At the HSE06 (relaxed in HSE06) level, F on O's site in amorphous InGaZnO4 of low density (5.24 g/cm³) (at an O site originally bonded to Ga at 1.87 Å, In at 2.11 Å, In at 2.15 Å) (remark: a learned potential made the glass; not checked against measurements; one site in one model; one of its charges may have a lower form; it settled at another place or with other bonds) shows a (+/-) thermodynamic transition level below the conduction band edge of -0.65 eV.